DFT results

InB5PSb5 (P3m1) was studied in PET-OMat-S (machine-learned potential), where its elastic stiffness c11 equals 159.8 GPa, its elastic stiffness c12 equals 45.59 GPa, its elastic stiffness c13 equals 20.90 GPa, its elastic stiffness c33 equals 42.80 GPa and its elastic stiffness c44 equals -14.46 GPa.

Y4Pt3Ga intermetallic (Pmm2) was studied in HSE, where its calculated band gap equals 0.0 eV.

Within r2SCAN+D3(BJ), Cd1 F1 O2 Sb1 (P21/m) (+2% uniaxial strain along [010]) is found to have a hole effective mass (harmonic mean over directions) of 0.918 m₀, a strain-induced change in total energy of 2.062 meV per atom and a longitudinal stress in uniaxial tension (+) or compression (−) of 2.156 GPa.

copper chromium selenide (CuCr5Se8) (F-43m) (+1.2% biaxial strain in the (001) plane) was studied in HSE, where its net spin moment equals 1.1 Bohr magnetons per atom.